Simulation summary

r2SCANh predicts that trigonal Be1 Mg1 S2 in #156 has a net magnetization of 0.00 Bohr magnetons per atom.
PBE gives trigonal B3 Li1 N6 in #157 a net magnetization of 0.00 Bohr magnetons per atom.